Calculated properties

hydroxylated α-Al$_2$O$_3$(0001) slab bearing 15.3 bridging OH per square nanometer of surface, band of the O-H stretch of hydrogen-bonded OH bonded to two Al (the lower in wavenumber of 2 such; one mode per cell) at the reacting site after the step O-H* + SiPh(OMe)3 → O-SiPh(OMe)2* + MeOH, cell area 1.4 nm² / DFT-PBEsol (remark: the product may have lower forms) / mean length of the stretching bonds 0.985 Å
indium-doped cubic ZnS (space group F-43m), 6.25% Zn-site substitution, 1.6×10²¹ cm⁻³, r2SCAN cell size and shape kept as before doping, periodically spaced neutral dopants, local point group -43m / DFT (r2SCAN) (remark: not checked against measurements) / mean nearest-neighbor distance of In 2.599 Å / displacement of In from the lattice site 0.00 Å / magnetic moment per dopant 0.93 μB / mean nearest-neighbor distance of the replaced atom in the undoped host 2.334 Å
clean Ge(001)-2x1, reaction B(CH3)3(g) → B(CH3)2* + CH3* (dissociative adsorption; the two halves go to the two atoms of one dimer) at whichever two nearby dimer atoms give the lowest path (bare Ge and bare Ge), 2.56 nm² surface cell / HSE06-D3(BJ)//r2SCAN+rVV10 (remark: r2SCAN+rVV10 missed its lab check on barriers) / activation barrier (from the adsorbed state) 0.57 eV / transition-state energy (relative to the separated reactants) 0.01 eV / reverse barrier 1.28 eV / overall barrier (largest rise from any state to a later one) 0.57 eV
amorphous Hf2Si2O5N2, one Ar atom / rev-vdW-DF2 on r2SCAN+rVV10 geometries (remark: not checked against measurements; a learned potential made the glass; in some cells what the saddle joins is unconfirmed, or the top is approximate, as no saddle converged) / barrier to permeation (highest point of the easiest path through the glass, relative to the free gas, median over 5 cells) 3.37 eV
Cu-Al compound CuAl$_2$ [I4/mcm], crystal structure: C16 / DFT (r2SCAN) / Bader charge of Al (on the site beside 4 Cu and 7 Al) 1.04 e / Bader charge of Cu (on the site beside 2 Cu and 8 Al) -2.07 e
interstitial O near the interface of orthorhombic Hf0.5Zr0.5O2(100) on amorphous SiO2, 1.6 Å into the orthorhombic Hf0.5Zr0.5O2 from interface 2, bonded to 2 Hf + 1 O + 1 Zr at charge +2, bonded to 1 Hf + 2 Zr at charge -2 / DFT (r2SCAN) (remark: one site in one model; one charge is only metastable; its depth differs with its charge; the same calculation in HSE06 missed its lab check) / transition level above valence band of orthorhombic Hf0.5Zr0.5O2 (+2/+1) -0.23 eV
hexagonal GaN, ($\mathrm{V_{Ga}}$–$\mathrm{Be_{Ga}}$) defect complex, net spin moment: 2 μB for charge +2, 1 μB for charge +1 / hybrid DFT (HSE06) (remark: the same atoms are lower as another defect) / mass-weighted displacement ΔQ between the charge states (+2/+1) 1.99 amu^½ Å / largest displacement of an atom between the charge states (+2/+1) 0.20 Å
pristine platinum (111) substrate, O atom (bonded to H and C; donating an H bond to O) of intact adsorbed hexafluoroacetylacetone (enol), areal coverage of 0.94 per square nanometer / r2SCAN ΔSCF on r2SCAN+rVV10 geometries (remark: not checked against measurements) / core-level O 1s binding-energy shift (relative to O bonded to H and C in gaseous Hhfac, after adding the adsorbate-free surface's work function) -2.65 eV / initial-state part of the O 1s shift (relative to O bonded to H and C in gaseous Hhfac, after adding the adsorbate-free surface's work function) -0.06 eV / final-state (screening) part of the O 1s shift (relative to O bonded to H and C in gaseous Hhfac, after adding the adsorbate-free surface's work function) -2.59 eV
AlN with dual cation substitution by Mg (8.33%) and Si (8.33%) in the layered-hexagonal (h-BN-type) phase, layers held planar, in-plane lattice fixed to that of wurtzite (0001) at -2% biaxial strain, one Al$_{40}$Mg$_4$Si$_4$N$_{48}$ special quasirandom structure / HSE06 on r2SCAN+rVV10 geometries (remark: not checked against measurements) / highest filled level relative to the wurtzite film's (aligned at the anions) 1.19 eV / lowest empty level relative to the wurtzite film's (aligned at the anions) 0.66 eV
anatase TiO$_2$, $\mathrm{Mn_{Ti}}$, net spin moment: 3 μB for charge 0, 4 μB for charge -1 / DFT (r2SCAN) (remark: such values missed their lab check) / relaxation energy (charge 0, from the geometry of charge -1) 0.89 eV / Huang Rhys factor (charge 0, from the geometry of charge -1) 14 / effective phonon energy (charge 0, along the 0/-1 configuration coordinate) 53 meV / effective phonon energy (charge -1, along the 0/-1 configuration coordinate) 50 meV
gaseous MnCp(CO)2(NCMe)⁺, cation of: (acetonitrile)dicarbonyl(cyclopentadienyl)manganese / ωB97M-V//ωB97X-D3(BJ) / ground-state spin multiplicity 2
CH$_3$C(CH$_3$)NCCH$_3$ on Al-terminated NiAl(100) / RPBE//rev-vdW-DF2 (remark: the same calculation in rev-vdW-DF2 missed its lab check) / formation energy (against CH4(g), NH3(g) and H2(g)) 5.34 eV
amorphous multicomponent oxide with In, Ga and Zn cations in a mole ratio of 1:3:6, O atom (neighbours Ga at 1.89 Å (which has 4 O), Zn at 1.93 Å (4 O), In at 2.07 Å (6 O)), quenched sample no. 5, free of defects / LAK ΔSCF on r2SCAN geometries (remark: not checked against measurements; a learned potential made the glass) / core-level O 1s binding-energy shift (relative to its element's mean in the defect-free film) 0.12 eV
amorphous multicomponent oxide with In, Ga and Zn cations in a mole ratio of 5:1:6, In atom (with a share of the trapped electrons; neighbours O at 2.11, 2.12 and 2.20 Å; nearest metal Zn at 3.06 Å; 1.71 Å from the defect) at an O vacancy with one H 2.7 Å away (charge -1; as H on metal; the missing O was bonded to 2 In and 2 Zn; the metals nearest to the vacant site are In at 1.7 Å, Zn at 1.9 Å, In at 2.0 Å, Zn at 2.7 Å and Ga at 3.6 Å) / DFT (r2SCAN) (remark: not checked against measurements; a learned potential made the glass; it may ionize in a larger cell; metals trap two of the electrons, and in HSE06 such forms are almost never as stable as charge +1; without the cell's charged background, about 0.2 eV higher per unit of positive charge; with the core hole its sign may differ) / initial-state In 1s binding-energy shift (relative to its element's mean in the defect-free film) -0.17 eV / initial-state In 1s binding-energy shift (relative to the same atom without the defect) -0.08 eV
iridium thermal ALD on Ir(100) with [Ir(η⁵-C5H4Me)(η⁴-1,3-C6H8)] as the metal source and H$_2$ as the counter-reactant, doses: 10 Pa for 2 s then 100 Pa for 10 s, with 5 s purges, chd: 1,3-cyclohexadiene / a mean-field microkinetic model on r2SCAN+rVV10//rev-vdW-DF2 (worse than guessing on published processes) (remark: this model missed its lab check; the precursor already loosens a ligand as it lands; the model has no sink for the precursor's carbon, so any that stays limits growth) / lowest temperature of the ALD window (scanned from 50 to 400 °C) 250 °C
the reaction SiH2I2* → SiH2I* + I* on Ru/Si-terminated CsCl-type RuSi(110) precovered with 12.3 O per nm², 0.97 nm² cell / rev-vdW-DF2 (remark: this method missed its lab check on clean surfaces' barriers; the layer has a lower arrangement that the search missed; the surface itself rearranges; counts from the reactant's rearranged layer; the search may have missed a lower arrangement of the layer; may include a further rebuilding of the surface) / energy of the transition state relative to the gas-phase reactant 0.87 eV